Computed values

Calculations on the etch step (*O)3Si(CH3) + HF(g) + NH3(g) → (*O)2SiF(CH3) + *OH + NH3(g) (HF breaking the Si-O back bond, with NH3 as the proton's relay) on α-cristobalite SiO2(101) with 4.9 Si-CH3 per nm² (1.63 nm² cell) with transition-state theory on HSE06-D3(BJ)//r2SCAN+rVV10 with a ωB97M-V cluster correction (remark: r2SCAN+rVV10 missed its lab check on barriers; the saddle may be that of another motion; this method's largest rise lies between other states) yield a log base 10 of the per-second reaction rate constant of the adsorbed species at 25 °C of -9.5, a log base 10 of the per-second reaction rate constant of the adsorbed species at 250 °C of -0.8 and a log base 10 of the per-second reaction rate constant of the adsorbed species at 600 °C of 3.8.